DFT results

At the r2SCAN+rVV10 level, the reaction O-H* + Ru(dmbd)(CO)3 → O-Ru(CO)3(dmbd·H)* (Ru(dmbd)(CO)3 = tricarbonyl(2,3-dimethylbutadiene)ruthenium) at a full inhibitor layer of acetic acid (bound by AcOH + OH* → C2H3O2* + H2O; 3.4 per nm²), less one molecule per cell, on amorphous SiO2 with 4.1 OH per nm² (1.45 nm² cell) (remark: not checked against measurements; one patch of a glass that a learned potential made; the slab has a lower form) shows a transition-state energy (relative to the separated reactants) of 0.71 eV, an activation barrier (from the adsorbed state) of 1.44 eV and a reaction energy (from the separated reactants to the adsorbed products) of -0.41 eV.